{"formula": "wurtzite zinc selenide", "sg": "P63mc", "case": "single Se ↔ Zn site swap, charge: 0", "xc": "r²SCAN", "remark": "ends as another defect, in which an exchanged atom lies far from the site that it was given", "ΔE for site exchange of a nearby atom pair [eV]": 5.65}
{"formula": "tetragonal niobium arsenide", "sg": "I41md", "case": "single As ↔ Nb site swap, charge: 0", "xc": "r²SCAN", "ΔE for site exchange of a nearby atom pair [eV]": 5.80}
{"formula": "NiNb2O6", "sg": "Pbcn", "case": "Nb and Ni on each other's sites, charge: 0", "xc": "r²SCAN+U", "ΔE for site exchange of a nearby atom pair [eV]": 1.35}